{"compound": "InGa2P3", "space_group": "P3m1", "method": "GGA-PBEsol", "calculated largest gap near EF [eV]": 0.935, "calculated electronic gap between occupied and empty levels [eV]": 0.935}
{"compound": "Ti6Pt7Al16", "space_group": "Fm-3m", "method": "PET-OMat-S (machine-learned potential)", "formation energy per atom [eV atom⁻¹]": -0.8}
{"compound": "Zn3SeTe2", "space_group": "I-4m2", "system": "point defect Te_Se^{0}, 30-atom supercell", "method": "GGA-PBEsol", "calculated largest gap near EF [eV]": 1.132, "calculated electronic gap between occupied and empty levels [eV]": 1.132}
{"compound": "SnGeSe4", "space_group": "P2/m", "method": "PET-OMat-S (machine-learned potential)", "remark": "doubtful: it includes the strain energy of another functional's geometry", "formation energy per atom [eV atom⁻¹]": -0.2}